* (0001) surface of β-Si₃N₄ with NH₂ and NH coverages of 6.0 and 6.0 nm⁻², surface N atom (bonded to 2 H and Si, and to Hf of the adsorbate; 0.1 Å above the adsorbate-free surface's top heavy atom) beside the adsorbed product of the step N-Hf(NH2)(NMe2)2* + NH3 → N-Hf(NH2)2(NMe2)* + HNMe2 (earlier: Hf(NMe2)4 binds at N-H and loses NMe2 as HNMe2, then NH3 replaces the grafted group's NMe2 with NH2, releasing HNMe2), coverage 0.67 per nm²: PBEsol ΔSCF on r2SCAN+rVV10 geometries (remark: its lab check passed, but had no case like this; the product may have lower forms) N 1s XPS binding energy referred to the vacuum level of the surface before adsorption and calibrated to a single measured peak 402.60 eV, N 1s binding energy shift relative to the substrate peak 2.05 eV
* OH-terminated α-quartz SiO₂(0001) with 9.7 OH nm⁻² as geminal silanols, N atom (in C12H31N4W; bonded to 2 C and W) of reacted W(NtBu)2(NMe2)2 (turned into C12H31N4W (with H from the slab, on O)), coverage 0.70 per nm²: r2SCAN ΔSCF on r2SCAN+rVV10 geometries (remark: its lab check passed, but had no case like this; other products may be lower) N 1s XPS binding energy referred to the vacuum level of the surface before adsorption and calibrated to a single measured peak 402.92 eV